Simulation summary

Si-substituted Pbca HfO2 (antipolar orthorhombic), Si/(all cations) = 6.25%, on a (111) polar-phase template at +1% epitaxial strain, in its own energetically favored orientation, one Hf30Si2O64 quasirandom configuration / r²SCAN+rVV10 / volume per cation site: 33.04 Å^3 / mean in-plane stress (tensile positive): 4.9 GPa
isolated neutral Ag–Pb diatomic system, lowest electronic state found, unrestricted calculation / scalar-relativistic r²SCAN / expectation value of the total spin-squared operator S² at r = 1.5 Å: 3.76 / expectation value of the total spin-squared operator S² at r = 1.6 Å: 3.76 / expectation value of the total spin-squared operator S² at r = 1.8 Å: 0.75 / expectation value of the total spin-squared operator S² at r = 2 Å: 0.75 / expectation value of the total spin-squared operator S² at r = 2.2 Å: 0.75 / expectation value of the total spin-squared operator S² at r = 2.4 Å: 0.76
monoclinic (P21/c) HfO2 with Al on 12.5% of the cation sites, Ge on 6.25% of the cation sites and compensating vacancies on 3.12% of the O sites, stress-free, one quasi-random Hf26Al4Ge2O62 cell / HSE06 on r²SCAN+rVV10 geometries (remark: not checked against measurements) / calculated energy gap (counting any defect levels): 5.10 eV
amorphous InGaZnO4 quenched at 3 K/ps, Ga atom (bonded to 4 O at 1.79 to 1.91 Å), pristine structure from quench run 7 / DFT (r2SCAN) (remark: such values missed their lab check; a learned potential made the glass) / C_Q (e²qQ/h) of ⁷¹Ga: -16.4 MHz / EFG asymmetry parameter η: 0.79
the transition state of the gas-phase ligand exchange SiHCl3 + Al(C2H5)3 → SiHCl2CH2CH3 + Al(C2H5)2Cl, singlet path / ωB97X-D3(BJ) / r_Al–Cl (forming bond): 2.26 angstrom / Al–Cl Mayer bond order (forming bond): 0.65
SiH2Cl → SiH2 + Cl (gas phase) / CCSD(T)//ωB97X-D3(BJ) (remark: not checked against measurements) / 0 K bond dissociation energy: 3.63 eV
dried amorphous SiO2, with strained, exposed Si and 1.4 free OH per nm², reaction O-H* + Ru(tmm)(CO)3 → O-Ru(CO)3(tmm·H)* (Ru(tmm)(CO)3 = tricarbonyl(trimethylenemethane)ruthenium) at a full inhibitor layer of aniline (bound by aniline → C6H6N* + H*; 1.4 per nm²), 1.45 nm² cell / ωB97M-V//r²SCAN+rVV10 (remark: not checked against measurements; a higher saddle may lie on the way; an unconfirmed saddle; one patch of a glass that a learned potential made; the slab has a lower form) / ΔE‡ relative to the separated reactants: 0.68 eV / activation barrier relative to the adsorbed state: 1.38 eV / shift of the transition-state energy by the inhibitor, inhibited less uninhibited surface, each at its best site: 0.29 eV
RhAl in Pm-3m, interstitial Rh / r²SCAN + dilute-defect thermodynamics (remark: not checked against measurements; a host atom left its site as it relaxed; may not be converged with the cell's size) / effective defect formation energy in the stoichiometric compound at low temperature: 7.75 eV
clean Co(0001), reaction Hf(NMe2)4 → C8H23HfN4* + H* (by C-H scission; Hf(NMe2)4 = tetrakis(dimethylamido)hafnium) at a full inhibitor layer of (dimethylamino)trimethylsilane (bound by SiMe3(NMe2) → SiC5H14N* + ½ H2; 2.0 per nm²), less one molecule per cell,, 1.47 nm² surface unit cell, gas-phase pressure of 10 Pa / transition-state theory on rev-vdW-DF2//r²SCAN+rVV10 (remark: not checked against measurements; an unconfirmed saddle; with estimated vibrations) / Arrhenius activation energy referenced to the adsorbed state at 250 °C: 0.60 eV / decadic logarithm of the rate coefficient in s⁻¹ for reaction out of the adsorbed state at 250 °C: 4.1 / log10 of the reverse rate constant in s⁻¹ at 250 °C: 0.7 / log10 of the reactive sticking coefficient at 250 °C: -6.3
gas-phase reaction BH2(OSiMe3) → BH + SiMe3(OH) / ωB97M(2)//PBE0-D3(BJ) (remark: not checked against measurements; the saddle lies below the separated products) / ΔH^‡(298 K), single step: 461.3 kJ/mol
wurtzite gallium(III) nitride, nearest-neighbor V_Ga–Si_Ga pair, charge +1, spin 3/2, about C1 symmetry, nucleus: N with 3 Ga at 1.93 to 1.94 Å, with the most spin / DD-PBE0 on HSE06 geometries (remark: a state with opposed spins is lower; the ground state is unsure) / isotropic ¹⁴N hfcc: 10.5 MHz / ¹⁴N anisotropic hyperfine constant b (A∥ = a + 2b): 12.8 MHz / quadrupolar coupling constant CQ for nitrogen-14: 4.29 MHz / net spin within the atom's Voronoi cell: 0.853 electrons
gas-phase dissociative ionization e⁻ + Mg(OH)(OEt) → Mg(OEt)⁺ + OH + 2 e⁻ / B2GP-PLYP-D3(BJ)//ωB97X-D3(BJ) (remark: not checked against measurements) / Eth (thermochemical, 0 K): 11.91 eV